crystal	system	functional	remark	transition level above valence band of amorphous InGa3Zn2O8 (+3/+2) [eV]
C substituting for O, with H added, near the a-Al2O3/a-InGa3Zn2O8 interface	within non-crystalline InGa3Zn2O8, 5.9 Å from interface no. 1	HISS	one site in one model; a metastable level in HSE06; the glass itself may hold the carrier; includes a wider rearrangement of the stack; the same calculation in HSE06 missed its lab check	3.67